Calculated properties

Crystal & Space group & System & Theory & Remark & Result \\
\hline
ordered Mg$_{0.5}$Hg$_{0.25}$Zn$_{0.25}$Te & P$\bar{4}$m2 & Ga$_{Zn}$ center, site fraction 1/4 & r2SCAN & doubtful & net μ$_{spin}$ per cell 0.500 μ_B; maximum atom-resolved spin moment 0.133 μ_B \\
Au$_4$Cu & I4/mmm & In$_{Au}$ center (next to 8 Au and 4 Cu), site fraction 1/20 & r²SCAN+SOC & doubtful: it includes the strain energy of another functional's geometry & substitutional energy -0.3 eV \\